Within r²SCANh, Ga5P2AsSb2 (R3m) is found to have a theoretical band gap of 0.41 eV.